Simulation summary

compound	space group	functional	bulk elastic modulus [GPa]
SnSi3O8	P2/m	DFT-r2SCAN	283
tetragonal zirconium platinum oxide (ZrPtO4)	No. 109	SevenNet-l3i5+D3(BJ) (machine-learned potential)	216
hexagonal intermetallic CaAg2Ga3	No. 191	DFT-PBEsol	74
CsRbGeCl4	I4mm	DFT-PBEsol	21
orthorhombic zirconium vanadium niobium nitride (ZrVNb2N4)	No. 25	DFT-PBEsol	312
triclinic Br1 I5 In1 Na2 Sb1	No. 1	DFT-PBEsol	15
orthorhombic ordered In0.5Al0.5BAs2	No. 25	PET-OMat-S (machine-learned potential)	82
monoclinic Br1 Ca1 S2 Sb1	No. 12	rev-vdW-DF2	33
tetragonal potassium scandium hydride (K2ScH5)	No. 123	DFT-PBEsol	15
tetragonal intermetallic Ru2CuAl3	No. 123	DFT-HSE06	179
tetragonal intermetallic MoCr7	No. 139	DFT-PBEsol	278
Mg2PtAg	P4/mmm	DFT-PBEsol	92
cubic intermetallic Be2Zn	No. 227	DFT (LDA)	129
rhombohedral cesium silver antimonide (Cs3Ag3Sb2)	No. 166	PET-OMAD-S (machine-learned potential)	18
rhombohedral Al5 As2 Ga2 Sb5	No. 160	DFT-PBEsol	57
tetragonal intermetallic MgZr2Sn	No. 139	DFT-HSE06	94